Simulation summary

* W2S3Te (P3m1, No. 156): rVV10 (remark: without LO-TO splitting) highest zone-center phonon frequency 400 cm-1